With DFT (PBEsol), we obtain for a neutral Nb vacancy in TiTaNb2Co8 (P-4m2) (24-atom cell) a N(E) within ~0.4 eV of E_F of 1.435 states/eV per atom, a net magnetic moment of the simulation cell (spin only) of 0.001 Bohr magnetons and a maximum site-projected spin moment of 0.000 Bohr magnetons.
Calculations on a (001) film of Mg5In2Sn2 (about 12 Å thick (on the ordered crystal's own axes), with Al for the outermost In) with HISS (remark: doubtful) yield a N(E) within ~0.2 eV of E_F of 0.315 states/eV per atom.
Calculations on B20 NiSi with r2SCAN meta-GGA yield a N(E) within ~0.4 eV of E_F of 0.329 states/eV per atom.
Calculations on HfZr3Cr2Mn6 (R3m, #160) with SevenNet-0 (machine-learned potential) yield a heat of formation of -0.20 eV per atom.
Calculations on Si at the Sb position (3-fold site) in kagome metal KV3Sb5 (1 in 15) with PBEsol+DMFT yield a largest lasting magnetic moment of any d shell in the paramagnetic regime of 0.284 Bohr magnetons and an instantaneous d-shell moment (maximum over sites) of 1.910 Bohr magnetons.
With EAM (force field), we obtain for Ag3Cu2 (P4/nmm, #129) a frequency of the lowest Γ-point optical mode (negative values denote imaginary frequencies) of 41.13 cm-1.
Calculations on the (1 1 0) surface plane of FeNiCu2 (P4mm, #99) (3.5 Å film) with DFT-LDA (remark: doubtful: it includes the strain energy of another functional's geometry) yield a surface energy of 2.71 J/m^2.
Calculations on a neutral Si vacancy in Pd5SnSi (P4/mmm) (28-atom cell) with r2SCAN meta-GGA yield a N(E) within ~0.4 eV of E_F of 0.368 states/eV per atom.
Calculations on Sc3MnC3 (Cmcm) with BEEF-vdW yield a N(E) within ~0.4 eV of E_F of 0.564 states/eV per atom.
With r2SCAN+rVV10, we obtain for neutral O in an interstitial position in Mg3Zn5S5Te3 (P3m1, #156) (48-atom cell) (remark: doubtful) a net magnetic moment of the simulation cell (spin only) of 0.413 Bohr magnetons and a maximum site-projected spin moment of 0.070 Bohr magnetons.
With PET-OMat-S (machine-learned potential), we obtain for Pt at the Ag position (next to 11 Ag and 1 As) in Ag8As (I4/mmm, #139) (1 in 24) a substitutional energy of -0.17 eV.
Calculations on the (10-10) surface plane of Yb3AuIn3Ge2 (P-62m, #189) (6.3 Å film) with PET-OMat-S (machine-learned potential) yield a surface energy of 0.77 J/m^2.
With EV93, we obtain for the (1 1 0) surface plane of BaAu2 (I4_1/amd, #141) (4.7 Å film) a vacuum work function of 2.27 eV.
With r2SCAN meta-GGA, we obtain for Ca at the Ba position (5-fold site) in Ba2YO3F (P4/nmm, #129) (1 in 8) a substitutional energy of 0.33 eV.
With MACE-MPA-0 (machine-learned potential), we obtain for K2PbSnGeSe4 (Cm, #8) a bulk elastic modulus of 18 GPa.
With DFT-LDA, we obtain for neutral interstitial Ga in La3GaO (P4/mmm, #123) (25-atom cell) a N(E) within ~0.4 eV of E_F of 0.742 states/eV per atom.